Calculated properties

gaseous GeH3Ph, name: phenylgermane | ωB97M-V//ωB97X-D3(BJ) (remark: not checked against measurements) | vertical IP: 9.15 eV | IE_ad: 8.90 eV
Ruddlesden-Popper phase Sr2TiO4, (001) film at +3% biaxial strain, space group Fmm2, the ideal Ruddlesden-Popper cell's axes a ≤ b | r²SCAN+rVV10 (remark: this method missed its lab check; functionals give different space groups; the cell is polar, so this may be a frozen ferroelectric's response; r2SCAN+rVV10 missed a lab check of how strain shifts anatase's soft mode) | a-axis soft-mode frequency: 83 cm⁻¹ | soft-mode frequency (E ∥ b): 83 cm⁻¹ | soft-mode frequency along the c axis: 220 cm⁻¹ | a-axis soft-mode contribution normalized to the a-axis ionic dielectric constant: 0.63 | proportion of the ionic dielectric response along b arising from the soft phonon: 0.63 | proportion of the ionic dielectric response along c arising from the soft phonon: 0.31
CHNH adsorbed on Si-terminated TiSi(210) (axes b < c < a) | r²SCAN+rVV10//rev-vdW-DF2 (remark: the same calculation in rev-vdW-DF2 missed its lab check) | energy of formation from CH4(g), NH3(g) and H2(g): 1.33 eV
gas-phase protolysis Ru(EtCp)2 + HI → Ru(EtCp)I + EtCpH, EtCpH: 1-ethylcyclopentadiene | transition-state theory with Eckart tunneling on PBE0-D3(BJ)//ωB97X-D3(BJ) (remark: the same calculation in ωB97M-V missed its lab check on rates) | decadic logarithm of the reaction rate constant in cm³ per molecule per second at 100 °C in the high-pressure limit: -28.7 | decadic logarithm of the reaction rate constant in cm³ per molecule per second at 200 °C in the high-pressure limit: -24.4 | decadic logarithm of the reaction rate constant in cm³ per molecule per second at 300 °C in the high-pressure limit: -22.4 | decadic logarithm of the reaction rate constant in cm³ per molecule per second at 400 °C in the high-pressure limit: -21.0
gas-phase reaction SiCl4(thf) → SiCl4 + THF, thf: tetrahydrofuran | PBE0-D3(BJ) (remark: a ligand is only loosely held) | r(Si-O), leaving ligand, reactant geometry: 3.323 angstrom | Σ(Wiberg-Mayer bond orders) to the leaving ligand: 0.00 | net Bader charge on the leaving group in the reactant: 0.00 e | bond snapping energy (electronic, unrelaxed fragments): 19 kJ mol⁻¹
amorphous In-Ga-Zn oxide (In:Ga:Zn = 2:1:2), Ga atom (bonded to 4 O; 3.35 Å from the defect) at interstitial H (charge -1; as H on metal; nearest metals Zn at 1.6 Å, Zn at 1.7 Å, Ga at 2.8 Å, Zn at 3.3 Å and Ga at 3.3 Å) | HSE06 on r²SCAN geometries (remark: such values missed their lab check; a learned potential made the glass; usually not the lowest form at this charge; the sign means little, as η is near 1) | C_Q(⁷¹Ga): -12.6 MHz
gaseous SnH3(OH), name: trihydrido(hydroxo)tin | ωB97M-V//ωB97X-D3(BJ) | change in cation energy upon geometry optimization from the neutral structure: -0.46 eV
indium nitride InN (#186), Zn substituting for In at the I2 intrinsic stacking fault on (0001), q = -1 | DFT (r2SCAN) | Bader charge on Zn at the site closest to the fault plane: 1.11 e | nearest-neighbour distance of Zn at the site closest to the fault plane: 2.078 angstrom | Bader charge of Zn far from the fault: 1.12 e | nearest-neighbor distance of Zn far from the fault: 2.077 angstrom
hydrogenated amorphous silicon carbonitride (SiCN:H) with 21% H (modelled as Si46N32C26H28), reaction Si-H + HF → Si-F + H2 of one molecule with one Si-H bond, lowest found in a search over such bonds | r²SCAN on r²SCAN+rVV10 geometries (remark: the same calculation in r2SCAN+rVV10 missed its lab check on reaction energies; the glass is a bond-switching model; this glass's gap and easiest reactions may be those of defects) | reaction energy ΔE (from the isolated molecule and bare glass, byproduct released as gas, negative if favorable): -1.60 eV
amorphous Ga2O3, O atom (bonded to 3 Ga; 3.67 Å from the defect) at an O vacancy (charge +2; the missing O was bonded to 3 Ga; nearest metals Ga at 2.4 Å, Ga at 2.4 Å, Ga at 3.0 Å, Ga at 3.2 Å and Ga at 3.5 Å) | DFT (r2SCAN) (remark: not checked against measurements; a learned potential made the glass; includes a lasting rearrangement of the glass; without the cell's charged background, about 0.2 eV higher per unit of positive charge; with the core hole its sign may differ) | O 1s binding energy shift in the initial-state approximation, relative to the O mean in the pristine film: 0.47 eV | initial-state ΔBE(O 1s) vs. the same atom without the defect: 0.09 eV
BPSG oxide with atomic ratios B/Si = 3/14 and P/Si = 2/14 (simulation cell Si28B6P4O75), one Ar atom, at one cell's bottleneck, in a ring of 5 Si, 3 B, 2 P and 10 O atoms, centred 1.95 Å from the nearest atom of the undisturbed glass, closest contact Ar to B 2.56 Å, at the transition state | r²SCAN+rVV10 (remark: the glass is a bond-switching model) | maximum guest harmonic frequency in the frozen-host approximation: 240 cm⁻¹ | 2nd highest guest harmonic frequency in the frozen-host approximation: 140 cm⁻¹
aqueous Si-N bond scission in Si(OH)F2-NHSiH3 (a cluster representing silicon nitride) by HF in the presence of H3O⁺, microsolvated by 3 additional H2O, c(preassociated etchant) = 1 mol/L, associative path | ωB97M-V/C-PCM//B3LYP-D4 (remark: this method missed its lab check; ωB97M-V's Si-N barriers are far below those from measured etch rates) | Gibbs free energy barrier at 25 °C (largest rise from the reactants or any preceding minimum): 54.5 kJ mol⁻¹ | log10(k_Eyring/s⁻¹) per bond at 25 °C with 1 mol/L pre-associated etchant: 3.3